* Mg5In4Ga in P4/mmm, Pb substituting for In (site 2 of 2), 1 in 16: r²SCAN+rVV10+SOC (remark: doubtful) density of electronic states g(E) within roughly 0.4 eV on either side of the Fermi level 0.343 states/eV per atom
* cubic CrMnRuSb in F-43m, #216: optB88-vdW density of electronic states g(E) within roughly 0.4 eV on either side of the Fermi level 1.522 states/eV per atom, spin polarization around the Fermi energy -2.45 %, largest atomic spin magnetic moment 3.147 μB
* CaY2ZrAs4 in P2/m, La substituting for Ca, 1 in 4: BEEF-vdW density of electronic states g(E) within roughly 0.4 eV on either side of the Fermi level 0.177 states/eV per atom
* monoclinic La5TlSe2S2 in Cm, #8: SOGGA density of electronic states g(E) within roughly 0.4 eV on either side of the Fermi level 0.494 states/eV per atom, mixing energy relative to La5TlSe4 and La5TlS4 in the I4/m structure 5.977 meV per atom
* tetragonal protactinium diphosphide in P4/nmm, #129, Sr(Pa), 1 in every 8 substituted: HSE06 (remark: doubtful) density of electronic states g(E) within roughly 0.4 eV on either side of the Fermi level 0.322 states/eV per atom
* rhombohedral Mg2RhBiO6 in R3, #146: PBEsol density of electronic states g(E) within roughly 0.4 eV on either side of the Fermi level 0.360 states/eV per atom
* tetragonal Sc2Rh4Pt2B in I4/mmm, #139, C(B), 1 in every 4 substituted: PBEsol density of electronic states g(E) within roughly 0.4 eV on either side of the Fermi level 0.610 states/eV per atom
* cubic PtIn2 in Fm-3m, #225: N12 density of electronic states g(E) within roughly 0.4 eV on either side of the Fermi level 0.384 states/eV per atom
* tetragonal LaMo23Ir8 in I-4m2, #119: optB88-vdW (remark: doubtful: the cell's symmetry or starting geometry may have kept it from a lower structure) density of electronic states g(E) within roughly 0.4 eV on either side of the Fermi level 1.138 states/eV per atom
* hexagonal Nb2Cr3Si in P63/mmc, #194, Al(Si), 1 in every 6 substituted: HISS density of electronic states g(E) within roughly 0.4 eV on either side of the Fermi level 0.290 states/eV per atom
* orthorhombic Ti2TaMoAl8 in Pmm2, #25, Hg(Al) (site 3 of 8), 1 in every 16 substituted: LDA density of electronic states g(E) within roughly 0.4 eV on either side of the Fermi level 0.541 states/eV per atom
* RuCo6Cu5 in Pm, neutral Cu vacancy (next to 5 Co and 7 Cu), 48-atom cell: r2SCAN density of electronic states g(E) within roughly 0.4 eV on either side of the Fermi level 0.714 states/eV per atom, spin polarization around the Fermi energy -51.10 %, net μ_spin per cell 45.67 μB, largest atomic spin magnetic moment 1.982 μB
* orthorhombic cerium gallate in Pnma, #62: PBEsol density of electronic states g(E) within roughly 0.4 eV on either side of the Fermi level 1.296 states/eV per atom, spin polarization around the Fermi energy 91.34 %, largest atomic spin magnetic moment 0.912 μB
* trigonal Mg3Y3PdAuCu in P3, #143: r²SCAN+SOC density of electronic states g(E) within roughly 0.4 eV on either side of the Fermi level 0.715 states/eV per atom
* cubic BaIrP in P213, #198: HSE06 density of electronic states g(E) within roughly 0.4 eV on either side of the Fermi level 0.243 states/eV per atom
* tetragonal Ca2Pt3InAl4 in P-4m2, #115, Y(Ca), 12.5% Y-doped: r2SCAN density of electronic states g(E) within roughly 0.4 eV on either side of the Fermi level 0.451 states/eV per atom